Calculated properties

AlH2* → AlH* + H* on the Al-terminated RuAl(100) surface by rev-vdW-DF2 -> Al-H bond length in the transition state (breaking bond) 3.61 Å, imaginary frequency of the transition state (magnitude, rigid slab) 63 1/cm, net Bader charge of the adsorbate at the transition state -1.23 e, ZPE(TS) − ZPE(reactant state) -0.03 eV